Relaxed structures from a DFT study of interstitial H near the interface of SiO2 on Si0.5Ge0.5(001) strained to Si

They can include metastable forms and reference structures, such as a clean host or a free molecule. Learned potentials proposed many of the starting structures, and made any amorphous part.

A periodic cell (Ge44H7O69Si89, charge -1), relaxed in r2SCAN:
209
Lattice="10.8886 0 0 0 10.8886 0 0.5626 0.159 30.5215" pbc="T T T"
O 2.818 8.132 0.15
O 8.312 2.655 0.286
Si 1.2 1.1 0.607
Si 4.338 4.145 0.596
Si 1.631 7.088 0.633
Si 3.896 9.28 0.654
Si 7.244 1.517 0.826
Si 9.083 9.018 0.762
Si 9.35 3.786 0.891
Si 7.463 7.311 0.906
Si 2.746 5.37 1.876
Ge 0.041 8.182 2.026
Ge 5.546 8.192 1.998
Si 2.7 10.811 1.988
Ge 0.057 2.562 2.103
Ge 5.639 2.78 2.051
Si 8.218 5.431 2.112
Si 8.238 10.733 2.119
Ge 4.122 1.346 3.337
Ge 4.13 6.732 3.341
Si 1.476 4.012 3.37
Ge 9.556 1.228 3.537
Si 6.924 4.098 3.537
Ge 9.67 6.72 3.485
Si 1.418 9.494 3.461
Si 6.819 9.534 3.501
Si 2.826 2.724 4.79
Si 2.805 8.13 4.778
Si 8.255 8.162 4.797
Si 8.257 2.704 4.873
Ge 0.12 5.299 4.871
Ge 5.48 5.407 4.87
Ge 10.969 10.788 4.932
Ge 5.438 10.856 4.867
Ge 1.489 1.348 6.235
Ge 1.501 6.752 6.228
Ge 6.924 6.8 6.234
Si 4.086 9.475 6.242
Ge 6.889 1.337 6.252
Si 4.125 4.046 6.255
Si 9.601 4.005 6.283
Si 9.552 9.455 6.279
Si 8.25 5.378 7.627
Ge 10.982 8.134 7.643
Ge 5.528 8.188 7.646
Si 2.779 10.824 7.644
Ge 5.535 2.741 7.662
Ge 10.994 2.7 7.689
Si 2.811 5.386 7.666
Si 8.227 10.826 7.655
Ge 4.131 1.331 9.024
Ge 9.596 6.741 9.041
Ge 9.578 1.309 9.078
Si 1.491 4.049 9.074
Si 6.934 4.068 9.066
Ge 4.156 6.78 9.069
Si 1.454 9.495 9.054
Si 6.898 9.516 9.073
Si 8.256 8.145 10.412
Si 2.844 2.721 10.459
Si 8.263 2.735 10.478
Ge 5.561 5.397 10.482
Ge 10.986 5.365 10.466
Si 2.812 8.189 10.457
Ge 10.973 10.81 10.49
Ge 5.508 10.873 10.46
Si 9.552 9.457 11.836
Ge 1.518 1.333 11.86
Ge 6.876 1.387 11.883
Si 9.62 4.048 11.893
Si 4.181 4.053 11.876
Ge 1.499 6.765 11.852
Ge 6.965 6.793 11.883
Si 4.128 9.553 11.865
Ge 10.927 8.104 13.224
Ge 5.555 8.238 13.208
Si 8.187 10.797 13.186
Ge 11.037 2.716 13.27
Si 2.875 5.405 13.258
Si 8.308 5.402 13.299
Si 2.829 10.874 13.331
Ge 5.531 2.786 13.38
Ge 9.579 1.237 14.514
Ge 4.24 6.84 14.627
Si 1.425 9.434 14.569
Si 1.558 4.071 14.656
Si 6.882 9.537 14.682
Ge 4.144 1.386 14.824
Si 6.99 4.137 14.755
Ge 9.613 6.766 14.771
Si 10.913 10.719 15.88
Si 8.353 2.652 15.974
Si 2.784 8.163 15.971
Ge 11.104 5.379 16.107
Ge 5.799 5.715 16.126
Si 8.247 8.239 16.082
Si 3.01 3.002 16.204
Ge 5.593 10.891 16.191
O 1.062 0.872 16.605
Si 10.06 3.596 17.258
Si 7.299 1.167 17.435
Si 4.221 4.6 17.357
Si 1.818 6.575 17.394
Si 3.952 9.603 17.365
Si 9.418 9.75 17.38
Si 0.805 2.011 17.729
O 2.295 2.665 17.699
Ge 6.927 7.197 17.771
O 3.051 5.624 17.916
O 8.393 10.926 17.93
H 3.032 10.548 18.059
O 5.004 3.964 18.637
H 9.632 3.975 18.617
O 6.814 2.02 18.743
O 1.116 7.22 18.715
O 9.989 8.966 18.709
Si 5.325 8.567 18.887
O 0.39 1.258 19.096
Si 6.324 3.423 19.389
O 7.538 4.508 19.418
O 9.605 6.407 19.432
Si 10.639 7.667 19.443
Si 8.016 6.057 19.639
O 5.932 9.853 19.738
O 4.741 7.529 20.023
Si 10.97 1.214 20.673
O 5.877 3.147 20.899
O 11.042 8.107 20.945
O 9.368 1.118 20.977
O 7.781 6.4 21.223
Si 5.663 10.391 21.249
O 0.752 10.733 21.239
O 4.73 0.811 21.34
O 0.695 2.546 21.328
O 3.308 2.955 21.557
Si 4.55 7.659 21.632
Si 4.785 2.366 21.789
Si 10.993 9.405 21.909
O 7.091 10.795 21.868
O 3.038 7.198 21.97
O 4.892 9.197 22.041
Si 8.638 0.221 22.128
O 1.568 4.889 22.076
Si 1.853 3.278 22.19
O 9.428 9.701 22.224
O 5.549 6.697 22.444
Si 7.062 6.194 22.67
Si 2.389 6.029 22.887
O 7.076 4.636 23.129
O 5.342 2.564 23.296
O 0.907 9.126 23.271
O 8.781 1.022 23.512
O 3.591 5.222 23.6
O 1.895 2.7 23.69
O 7.719 7.094 23.847
O 1.493 6.7 24.044
Si 6.32 3.575 24.11
H 1.291 2.908 24.413
Si 0.75 8.067 24.484
O 10.097 7.699 24.659
O 7.373 2.688 24.948
Si 8.242 1.328 24.997
Si 4.098 5.279 25.123
O 5.454 4.415 25.182
Si 8.634 7.325 25.171
O 4.381 6.808 25.54
O 7.353 10.969 25.523
O 1.33 8.694 25.836
H 3.189 10.4 25.765
O 9.557 1.586 25.904
O 2.927 4.704 26.047
O 8.674 5.936 26.006
O 8.142 8.526 26.14
O 5.643 8.957 26.209
O 0.877 3.088 26.267
Si 7.063 9.686 26.476
Si 2.42 9.554 26.685
Si 4.739 7.75 26.805
Si 10.376 2.51 26.939
Si 2.127 3.778 27.07
O 9.447 3.763 27.349
O 3.407 8.456 27.395
Si 9 5.315 27.464
O 3.16 2.701 27.69
O 1.723 10.514 27.778
O 5.404 4.109 27.912
O 5.472 6.812 27.916
O 7 10.23 27.999
O 10.23 6.15 28.132
O 10.877 1.641 28.191
O 5.314 1.41 28.277
O 1.558 4.694 28.254
O 10.105 10.016 28.323
O 7.661 5.388 28.358
Si 4.569 2.83 28.482
Si 6.064 5.446 28.577
Si 11.32 11.018 28.633
Si 6.142 0.234 29.046
Si 11.413 5.594 29.104
H 9.741 9.588 29.147
O 1.387 6.761 29.802
O 5.11 10.163 29.848
O 7.178 0.971 30.021
H 7.687 7.155 30.022
O 4.34 3.171 30.055
O 0.841 0.24 30.206
H 2.434 2.133 30.164
O 10.703 4.635 30.173
O 5.709 5.394 30.165

A periodic cell (Ge44H7O69Si89, charge -1), relaxed in r2SCAN:
209
Lattice="10.8886 0 0 0 10.8886 0 0.5626 0.159 30.5215" pbc="T T T"
O 2.876 8.109 0.148
O 8.32 2.691 0.269
Si 1.123 1.047 0.52
Si 4.347 4.141 0.622
Si 1.676 7.074 0.596
Si 3.916 9.294 0.638
Si 7.267 1.531 0.771
Si 9.413 3.787 0.835
Si 7.494 7.34 0.807
Si 9.145 9.091 0.751
Si 2.777 5.388 1.881
Si 2.698 10.84 1.931
Ge 5.668 2.77 2.031
Si 8.273 5.471 2.024
Ge 0.115 8.203 1.978
Ge 5.603 8.218 1.962
Ge 0.127 2.591 2.062
Si 8.274 10.807 2.113
Ge 4.137 1.348 3.302
Ge 4.183 6.757 3.315
Si 1.5 4.041 3.361
Ge 9.69 6.763 3.438
Si 1.466 9.522 3.432
Ge 9.629 1.277 3.512
Si 6.973 4.126 3.47
Si 6.864 9.553 3.484
Si 2.858 2.741 4.767
Si 8.307 2.743 4.833
Ge 0.148 5.356 4.839
Ge 5.529 5.416 4.832
Si 2.854 8.159 4.751
Si 8.287 8.181 4.792
Ge 5.48 10.888 4.84
Ge 0.119 10.803 4.909
Ge 1.526 1.365 6.216
Ge 6.934 1.375 6.219
Si 4.164 4.062 6.225
Ge 1.544 6.787 6.205
Ge 6.954 6.81 6.217
Si 4.134 9.499 6.218
Si 9.637 4.046 6.253
Si 9.592 9.479 6.264
Ge 5.571 2.762 7.642
Si 2.847 5.404 7.638
Si 8.282 5.398 7.616
Ge 5.561 8.203 7.63
Ge 11.021 8.158 7.629
Si 2.82 10.844 7.625
Si 8.261 10.854 7.632
Ge 11.028 2.728 7.66
Ge 4.167 1.351 9.009
Ge 9.632 6.76 9.026
Si 1.493 9.516 9.043
Ge 9.61 1.337 9.058
Si 1.526 4.068 9.054
Si 6.965 4.086 9.054
Ge 4.186 6.797 9.052
Si 6.932 9.538 9.052
Si 2.876 2.739 10.445
Si 2.842 8.202 10.449
Si 8.288 8.165 10.395
Ge 5.538 10.887 10.447
Si 8.291 2.75 10.468
Ge 5.588 5.413 10.47
Ge 11.018 5.379 10.453
Ge 11.006 10.834 10.472
Ge 1.528 6.776 11.845
Si 9.584 9.476 11.821
Ge 1.548 1.351 11.852
Ge 6.902 1.399 11.875
Si 4.209 4.068 11.869
Si 9.649 4.063 11.884
Ge 6.994 6.811 11.869
Si 4.157 9.567 11.856
Ge 10.952 8.115 13.215
Ge 5.579 8.248 13.203
Si 8.212 10.806 13.177
Ge 11.062 2.728 13.265
Si 2.9 5.413 13.258
Si 8.332 5.415 13.29
Si 2.854 10.886 13.324
Ge 5.555 2.796 13.376
Ge 9.599 1.248 14.508
Ge 4.262 6.852 14.627
Si 1.452 9.443 14.563
Si 1.583 4.078 14.66
Si 6.909 9.543 14.678
Ge 4.165 1.396 14.825
Si 7.014 4.15 14.751
Ge 9.636 6.777 14.767
Si 10.932 10.723 15.87
Si 8.374 2.662 15.974
Si 2.802 8.171 15.976
Ge 11.125 5.387 16.107
Ge 5.816 5.721 16.127
Si 8.268 8.243 16.086
Si 3.02 2.999 16.221
Ge 5.614 10.894 16.186
O 1.081 0.885 16.582
Si 10.083 3.602 17.26
Si 7.316 1.172 17.432
Si 4.234 4.606 17.36
Si 1.83 6.586 17.407
Si 3.98 9.605 17.37
Si 9.442 9.757 17.382
Si 0.812 1.996 17.734
O 2.303 2.654 17.714
Ge 6.951 7.196 17.782
O 3.067 5.635 17.918
O 8.413 10.933 17.924
H 3.06 10.556 18.056
O 5.024 3.973 18.635
H 9.654 3.995 18.614
O 6.822 2.019 18.739
O 1.125 7.221 18.731
O 10.008 8.973 18.71
Si 5.356 8.574 18.902
O 0.361 1.195 19.066
Si 6.34 3.423 19.389
O 7.563 4.498 19.405
O 9.615 6.431 19.482
Si 10.657 7.688 19.471
Si 8.03 6.047 19.661
O 5.963 9.872 19.731
O 4.785 7.548 20.055
Si 10.971 1.243 20.658
O 5.883 3.153 20.897
O 9.38 1.188 21.015
O 11.072 8.159 20.961
O 0.722 2.624 21.169
O 7.759 6.341 21.245
Si 5.678 10.44 21.232
O 4.696 0.83 21.278
O 0.747 10.788 21.29
O 3.297 3.01 21.526
Si 4.59 7.702 21.664
Si 4.755 2.38 21.754
O 7.085 10.907 21.847
O 1.605 4.999 21.944
Si 10.978 9.449 21.942
O 3.067 7.292 22.006
Si 8.637 0.273 22.148
Si 1.818 3.377 22.085
O 4.952 9.239 22.053
O 9.397 9.731 22.183
O 5.558 6.722 22.494
Si 7.05 6.147 22.701
Si 2.375 6.099 22.857
O 7.011 4.591 23.162
O 5.264 2.54 23.28
O 0.834 9.167 23.335
O 8.778 1.001 23.569
O 1.557 2.825 23.574
O 3.539 5.247 23.592
O 7.763 7.014 23.862
O 1.444 6.729 24.005
Si 6.247 3.52 24.126
H 1.932 3.264 24.345
Si 0.731 8.085 24.541
O 10.086 7.707 24.775
Si 8.154 1.246 25.039
O 7.263 2.599 24.964
Si 3.961 5.145 25.144
O 5.36 4.353 25.19
Si 8.625 7.25 25.219
O 7.233 10.848 25.438
O 2.75 4.304 25.812
O 4.132 6.613 25.767
O 1.379 8.652 25.884
O 8.683 5.846 26.031
O 9.372 1.486 26.054
O 8.025 8.419 26.164
O 5.515 8.838 26.181
Si 6.94 9.59 26.427
H 2.931 10.563 26.353
O 0.782 2.77 26.578
Si 4.631 7.669 26.892
Si 2.238 9.455 27.026
Si 2.053 3.605 27.097
Si 10.217 2.291 27.178
O 9.395 3.67 27.466
Si 8.999 5.231 27.498
H 10.087 10.21 27.534
O 3.352 8.372 27.561
O 3.168 2.648 27.759
O 5.366 4.133 27.947
O 6.919 10.19 27.933
O 5.489 6.818 27.982
O 1.652 4.766 28.138
O 10.237 6.09 28.135
O 5.369 1.449 28.307
O 1.405 9.996 28.281
O 7.663 5.371 28.397
O 10.494 1.398 28.477
Si 4.57 2.834 28.526
Si 6.071 5.444 28.613
Si 10.807 10.621 28.792
Si 6.162 0.224 29.019
Si 0.585 5.563 29.048
O 9.812 9.568 29.682
O 1.414 6.737 29.786
O 5.12 10.185 29.843
H 7.735 7.258 29.906
O 7.252 0.906 29.988
H 2.354 1.996 30.003
O 4.319 3.169 30.099
O 10.832 4.547 30.114
O 5.74 5.383 30.209
O 0.613 0.2 30.391

A periodic cell (Ge44H7O69Si89, charge +1), relaxed in r2SCAN:
209
Lattice="10.8886 0 0 0 10.8886 0 0.5626 0.159 30.5215" pbc="T T T"
O 2.912 8.189 0.114
O 8.427 2.668 0.281
Si 4.398 4.19 0.62
Si 1.734 7.104 0.562
Si 1.326 1.242 0.696
Si 3.976 9.323 0.689
Si 7.505 7.342 0.768
Si 9.155 9.079 0.758
Si 7.346 1.587 0.869
Si 9.494 3.812 0.868
Si 2.815 5.42 1.874
Ge 5.68 2.804 2.042
Si 8.323 5.497 2.007
Ge 0.167 8.219 1.955
Ge 5.641 8.21 1.983
Si 2.801 10.873 2.011
Si 8.302 10.79 2.144
Ge 0.139 2.635 2.185
Ge 4.214 6.758 3.334
Ge 4.21 1.371 3.373
Si 1.557 4.093 3.403
Ge 9.73 6.792 3.433
Si 1.494 9.542 3.441
Si 7.036 4.145 3.469
Si 6.886 9.546 3.516
Ge 9.641 1.272 3.566
Si 2.9 2.77 4.8
Ge 5.566 5.414 4.839
Si 2.882 8.172 4.759
Si 8.326 8.188 4.809
Si 8.329 2.757 4.864
Ge 0.185 5.395 4.859
Ge 0.153 10.8 4.939
Ge 5.538 10.898 4.889
Ge 1.557 1.381 6.229
Ge 1.577 6.814 6.229
Ge 6.987 6.814 6.225
Si 4.16 9.506 6.232
Ge 6.971 1.394 6.262
Si 4.206 4.076 6.255
Si 9.674 4.064 6.263
Si 9.621 9.481 6.289
Si 8.311 5.403 7.628
Ge 5.586 8.204 7.638
Si 2.845 10.852 7.636
Ge 0.167 2.738 7.672
Ge 5.594 2.768 7.675
Si 2.878 5.419 7.653
Ge 0.158 8.166 7.657
Si 8.297 10.862 7.656
Ge 4.186 1.352 9.027
Ge 9.656 6.761 9.042
Ge 9.642 1.346 9.075
Si 1.554 4.078 9.062
Si 6.994 4.095 9.07
Ge 4.213 6.804 9.069
Si 1.518 9.528 9.058
Si 6.954 9.543 9.059
Si 8.305 8.166 10.402
Si 2.892 2.742 10.455
Si 8.313 2.752 10.48
Ge 5.611 5.416 10.482
Ge 11.04 5.378 10.462
Si 2.862 8.207 10.458
Ge 11.031 10.841 10.487
Ge 5.557 10.885 10.455
Ge 1.546 6.778 11.85
Si 9.6 9.478 11.824
Ge 1.566 1.357 11.864
Ge 6.919 1.4 11.879
Si 4.227 4.068 11.874
Si 9.669 4.063 11.893
Ge 7.012 6.814 11.879
Si 4.175 9.568 11.865
Ge 10.963 8.113 13.213
Ge 5.59 8.243 13.209
Si 8.221 10.802 13.178
Ge 11.072 2.724 13.274
Si 2.915 5.411 13.259
Si 8.347 5.413 13.293
Si 2.87 10.885 13.329
Ge 5.566 2.79 13.379
Ge 9.602 1.244 14.508
Ge 4.271 6.847 14.63
Si 1.462 9.438 14.558
Si 1.596 4.075 14.658
Si 7.024 4.145 14.748
Si 6.918 9.538 14.679
Ge 4.178 1.391 14.829
Ge 9.648 6.777 14.765
Si 10.938 10.717 15.862
Si 8.376 2.655 15.974
Si 2.805 8.164 15.972
Ge 11.133 5.384 16.096
Ge 5.82 5.707 16.123
Si 8.274 8.235 16.083
Si 3.029 2.993 16.22
Ge 5.619 10.882 16.186
O 1.09 0.891 16.552
Si 10.085 3.606 17.247
Si 7.318 1.159 17.43
Si 4.238 4.597 17.361
Si 1.835 6.576 17.4
Si 3.978 9.596 17.367
Si 9.447 9.75 17.376
Si 0.811 1.997 17.705
O 2.305 2.648 17.709
Ge 6.952 7.178 17.773
O 3.075 5.631 17.914
O 8.417 10.923 17.92
H 3.062 10.546 18.059
O 5.021 3.964 18.64
H 9.665 3.994 18.606
O 6.811 1.994 18.739
O 1.12 7.2 18.723
O 10.004 8.955 18.702
Si 5.347 8.547 18.891
O 11.223 1.183 19.021
Si 6.331 3.397 19.389
O 7.558 4.465 19.416
O 9.604 6.407 19.477
Si 10.645 7.661 19.45
Si 8.021 6.018 19.646
O 5.948 9.843 19.73
O 4.776 7.519 20.048
Si 10.928 1.233 20.604
O 5.86 3.113 20.896
O 11.052 8.132 20.946
O 9.336 1.175 20.964
O 0.668 2.611 21.138
O 7.736 6.316 21.234
Si 5.643 10.412 21.221
O 0.708 10.782 21.242
O 4.649 0.793 21.275
O 3.258 2.98 21.501
Si 4.713 2.346 21.729
Si 4.573 7.674 21.651
O 7.04 10.903 21.848
O 1.587 4.974 21.887
Si 10.941 9.444 21.882
Si 1.776 3.352 22.038
O 3.046 7.274 22.002
Si 8.6 0.261 22.091
O 4.937 9.206 22.056
O 9.36 9.721 22.14
O 5.526 6.686 22.499
Si 7.019 6.104 22.672
Si 2.326 6.076 22.81
O 6.978 4.55 23.152
O 5.192 2.524 23.273
O 0.793 9.176 23.287
O 8.75 0.994 23.523
O 1.504 2.829 23.544
O 3.461 5.243 23.618
O 1.337 6.691 23.927
O 7.742 6.95 23.856
Si 6.186 3.498 24.102
H 1.984 3.226 24.277
Si 0.68 8.068 24.447
O 10.039 7.764 24.788
Si 8.093 1.218 24.965
O 7.189 2.557 24.958
O 5.319 4.353 25.177
Si 3.896 5.105 25.152
Si 8.606 7.203 25.192
O 7.205 10.793 25.386
O 2.721 4.179 25.806
O 1.395 8.616 25.777
O 4.004 6.553 25.861
O 9.316 1.447 26.01
O 8.756 5.803 26.015
O 7.948 8.338 26.161
O 5.426 8.827 26.164
Si 6.88 9.531 26.348
H 2.827 10.634 26.348
O 0.786 2.596 26.76
Si 4.538 7.669 26.902
Si 2.154 9.461 26.915
Si 10.139 2.222 27.149
Si 2.063 3.524 27.126
O 9.375 3.611 27.504
Si 9.011 5.202 27.493
O 3.274 8.45 27.561
O 3.2 2.6 27.815
O 5.347 4.191 27.918
O 6.916 10.164 27.871
O 5.441 6.877 28.006
O 1.078 9.997 28.019
O 1.674 4.732 28.114
O 10.248 6.029 28.172
O 5.482 1.512 28.318
O 7.652 5.397 28.345
O 10.18 1.141 28.401
Si 4.618 2.877 28.524
Si 6.064 5.498 28.592
Si 6.193 0.217 28.938
Si 0.637 5.538 29.051
Si 11.009 10.761 29.065
H 8.383 0.859 29.273
O 1.471 6.739 29.75
O 9.899 9.751 29.695
O 7.541 0.91 29.788
H 7.761 7.302 29.856
O 5.263 10.303 29.952
O 4.429 3.188 30.099
O 10.944 4.503 30.137
H 2.483 2.289 30.221
O 5.781 5.426 30.196
O 0.943 0.377 30.348

A periodic cell (Ge44H7O69Si89, charge +1), relaxed in r2SCAN:
209
Lattice="10.8886 0 0 0 10.8886 0 0.5626 0.159 30.5215" pbc="T T T"
O 2.901 8.188 0.102
O 8.442 2.645 0.233
Si 4.439 4.16 0.634
Si 1.743 7.092 0.567
Si 3.98 9.332 0.64
Si 1.365 1.3 0.737
Si 7.322 1.538 0.749
Si 7.515 7.341 0.767
Si 9.173 9.073 0.8
Si 9.475 3.791 0.857
Si 2.828 5.396 1.86
Ge 5.743 2.786 2.036
Si 8.324 5.488 2.003
Ge 0.186 8.206 1.975
Ge 5.638 8.218 1.958
Si 2.821 10.87 2.005
Si 8.29 10.812 2.123
Ge 0.111 2.636 2.207
Ge 4.221 6.755 3.316
Ge 4.234 1.382 3.356
Si 1.559 4.09 3.398
Ge 9.732 6.778 3.435
Si 1.51 9.547 3.442
Si 7.042 4.142 3.476
Si 6.892 9.545 3.495
Ge 9.625 1.258 3.573
Si 2.909 2.765 4.788
Ge 5.571 5.418 4.832
Si 2.894 8.168 4.751
Si 8.325 8.186 4.798
Si 8.333 2.756 4.871
Ge 0.192 5.39 4.861
Ge 0.158 10.801 4.935
Ge 5.545 10.895 4.875
Ge 1.564 1.381 6.221
Si 4.208 4.077 6.244
Ge 1.583 6.815 6.223
Ge 6.99 6.815 6.22
Si 4.17 9.505 6.223
Ge 6.971 1.39 6.258
Si 9.681 4.06 6.264
Si 9.624 9.478 6.279
Si 2.882 5.418 7.646
Si 8.314 5.402 7.621
Ge 0.16 8.164 7.649
Ge 5.591 8.204 7.633
Si 2.85 10.849 7.627
Si 8.3 10.86 7.648
Ge 0.175 2.735 7.669
Ge 5.593 2.768 7.666
Ge 4.187 1.352 9.019
Ge 9.658 6.76 9.035
Si 1.52 9.527 9.049
Ge 9.645 1.343 9.067
Si 1.558 4.078 9.056
Si 6.995 4.093 9.062
Ge 4.216 6.804 9.061
Si 6.958 9.543 9.054
Si 2.894 2.74 10.448
Si 2.863 8.205 10.45
Si 8.307 8.165 10.396
Ge 5.559 10.885 10.448
Si 8.314 2.75 10.471
Ge 5.613 5.415 10.474
Ge 11.041 5.376 10.455
Ge 11.033 10.839 10.479
Ge 1.546 6.778 11.842
Si 9.601 9.478 11.816
Ge 1.566 1.356 11.856
Ge 6.919 1.4 11.872
Si 4.228 4.068 11.866
Si 9.669 4.062 11.884
Ge 7.013 6.813 11.87
Si 4.175 9.568 11.857
Ge 10.963 8.113 13.206
Ge 5.59 8.241 13.199
Si 8.221 10.8 13.17
Ge 11.071 2.722 13.266
Si 2.914 5.41 13.25
Si 8.346 5.412 13.285
Si 2.869 10.885 13.321
Ge 5.566 2.79 13.37
Ge 9.601 1.244 14.501
Si 1.595 4.074 14.648
Ge 4.27 6.847 14.621
Si 1.46 9.44 14.55
Si 7.023 4.144 14.739
Si 6.916 9.537 14.67
Ge 4.176 1.391 14.82
Ge 9.645 6.778 14.755
Si 10.935 10.716 15.855
Si 8.372 2.654 15.964
Si 2.803 8.164 15.962
Ge 11.131 5.385 16.083
Ge 5.817 5.704 16.114
Si 8.268 8.233 16.076
Si 3.026 2.992 16.211
Ge 5.618 10.882 16.177
O 1.085 0.889 16.551
Si 10.079 3.611 17.235
Si 7.316 1.159 17.422
Si 4.234 4.596 17.352
Si 1.832 6.574 17.387
Si 3.975 9.598 17.355
Si 9.441 9.749 17.367
Si 0.805 2.005 17.693
O 2.3 2.65 17.701
Ge 6.943 7.176 17.765
O 3.072 5.63 17.905
O 8.414 10.923 17.915
H 3.06 10.549 18.049
O 5.014 3.964 18.636
H 9.658 3.996 18.594
O 6.808 1.994 18.733
O 1.114 7.197 18.711
O 9.998 8.954 18.695
Si 5.335 8.542 18.881
O 11.211 1.201 19.015
Si 6.323 3.394 19.384
O 7.549 4.464 19.423
Si 10.64 7.656 19.435
O 9.597 6.403 19.468
Si 8.012 6.019 19.637
O 5.938 9.832 19.73
O 4.748 7.517 20.036
Si 10.916 1.232 20.595
O 5.847 3.103 20.89
O 11.05 8.124 20.932
O 9.325 1.167 20.96
O 0.651 2.602 21.155
O 7.731 6.327 21.227
Si 5.636 10.395 21.222
O 0.703 10.778 21.219
O 4.646 0.779 21.287
O 3.248 2.959 21.516
Si 4.554 7.661 21.639
Si 4.709 2.335 21.73
O 1.583 4.96 21.885
Si 10.943 9.44 21.86
O 7.035 10.881 21.851
Si 1.766 3.34 22.046
O 3.029 7.265 22.005
Si 8.594 0.246 22.083
O 4.93 9.188 22.056
O 9.364 9.713 22.136
O 5.501 6.657 22.475
Si 7.004 6.106 22.658
Si 2.308 6.067 22.811
O 6.983 4.551 23.141
O 5.194 2.523 23.273
O 0.81 9.179 23.26
O 8.74 0.979 23.52
O 1.492 2.833 23.561
O 3.433 5.24 23.638
O 7.701 6.963 23.85
O 1.302 6.681 23.914
Si 6.185 3.506 24.093
H 2.014 3.211 24.275
Si 0.659 8.07 24.414
O 10.006 7.802 24.729
O 7.196 2.569 24.949
Si 8.066 1.21 24.95
O 5.321 4.363 25.168
Si 3.892 5.102 25.165
Si 8.584 7.236 25.166
O 7.185 10.802 25.396
O 2.734 4.147 25.826
O 1.36 8.606 25.758
O 3.991 6.55 25.875
O 9.312 1.446 25.994
O 8.77 5.841 25.995
O 7.942 8.359 26.154
O 5.421 8.83 26.188
H 2.84 10.619 26.244
Si 6.871 9.547 26.384
O 0.8 2.546 26.819
Si 2.16 9.472 26.846
Si 4.525 7.674 26.913
Si 10.121 2.298 27.063
Si 2.081 3.519 27.158
O 9.37 3.655 27.456
Si 8.995 5.26 27.48
O 3.244 8.464 27.54
O 3.192 2.599 27.872
O 5.328 4.193 27.912
O 1.071 10.085 27.919
O 6.948 10.169 27.89
O 5.405 6.878 28.028
O 1.637 4.742 28.093
O 10.23 6.053 28.187
O 5.489 1.488 28.255
O 7.628 5.414 28.313
O 10.092 1.152 28.419
Si 4.652 2.845 28.526
Si 6.041 5.496 28.594
H 9.208 1.133 28.869
Si 6.256 0.253 28.981
Si 0.621 5.545 29.061
Si 11.089 10.709 29.093
O 9.992 9.73 29.719
O 7.479 0.939 29.833
O 1.462 6.739 29.753
H 7.799 7.301 29.848
O 5.225 10.286 29.884
O 4.517 3.14 30.107
O 10.935 4.489 30.126
O 5.792 5.416 30.198
O 1.032 0.49 30.253
H 2.539 2.412 30.338
